{"compound": "CaCu2Sn", "space_group": "P4/mmm", "method": "PET-OMat-S (machine-learned potential)", "remark": "without LO-TO splitting", "highest Γ-point phonon frequency [1/cm]": 226}
{"compound": "ordered Mg0.4Zn0.6Se0.6Te0.4", "space_group": "Cm, no. 8", "method": "r2SCAN", "calculated band-gap energy [eV]": 2.0}
{"compound": "Ba6 S5 Te1", "space_group": "C2/m, no. 12", "method": "B1WC", "calculated Eg^dir [eV]": 2.884}
{"compound": "B3 N4 Ti1", "space_group": "Pm, no. 6", "method": "r2SCAN", "lattice constant a [Å]": 4.397, "lattice constant b [Å]": 2.585, "lattice constant c [Å]": 5.464, "ρ [g/cm^3]": 3.646, "mean nearest-neighbor separation [Å]": 1.544, "∠(a, c) of the conventional cell [°]": 91.07}